First-principles data

Calculations on H2 adsorbed on Rh(111) precovered with 7.9 NH per nm² (1.01 nm² cell) with RPBE//rev-vdW-DF2 (remark: the same calculation in rev-vdW-DF2 missed its lab check on clean surfaces; it may split as it lands; it binds differently on the clean surface) yield a change in adsorption energy from the clean surface (positive if weaker) of 0.24 eV.